Calculated properties

## Sb3Se4 [R-3m, #166], -3.6% axial strain along [11-20] at fixed cross-section
r2SCAN+D3(BJ) results
mean NN distance: 2.777 Å
shortest Sb nearest-neighbour distance: 2.716 Å
first-shell Sb bond distance (max.): 3.063 Å

## Pd7Hg intermetallic [Fm-3m, #225]
GFN1-xTB (tight binding) results
volume: 16 A^3/atom

## niobium molybdenum oxide (NbMo2O8) [C2/m, #12]
HSE06 results
remark: doubtful: it includes the strain energy of another functional's geometry
formation energy from the elements: -2.2 eV per atom

## tungsten tantalum silicide (W3TaSi8) [Cmmm, #65]
MACE-MPA-0 (machine-learned potential) results
Hill-averaged shear modulus G_H: 180.9 GPa
E_VRH: 445.1 GPa
Poisson's ratio (Voigt–Reuss–Hill average): 0.230
longitudinal sound speed in the polycrystalline material: 7.305 km s⁻¹
v_t (polycrystal): 4.327 km s⁻¹
Debye temperature from elastic constants: 596.3 K

## In7Zn5 intermetallic [Pmm2, #25]
HSE06 results
theoretical band-gap energy: 0.0 eV

## Ti2Al2C3 [C2/m], +6.75% shear strain between [001] and [010]
r²SCAN results
DOS within ~0.2 eV of E_F: 0.323 states/eV per atom
E_strain: 17.91 meV atom⁻¹
stress in shear: 7.471 GPa

## C10H10Cl2CdN6O2 [P-1, #2], (001) in-plane biaxial strain of +2.4%, no out-of-plane cell relaxation
r2SCAN+D3(BJ) results
remark: doubtful
CBM effective mass: 4.69 m_e

## InSeBr [P3m1, #156]
rev-vdW-DF2 results
volume: 28 A^3/atom

## Mn2PtNiN [P4/mmm], at 10 GPa
PBEsol+DMFT results
theoretical band-gap energy: 0.0 eV

## La3Fe2Sn7 intermetallic [Cmmm, #65]
r²SCAN results
total magnetic moment per atom: 0.3 μ_B/atom

## C7H7NO3S [P-1, #2], external pressure of 4 GPa
LDA results
theoretical minimum direct band gap: 1.430 eV

## Zr4SnC2Se [P-6m2, #187]
HSE03 results
theoretical band-gap energy: 0.0 eV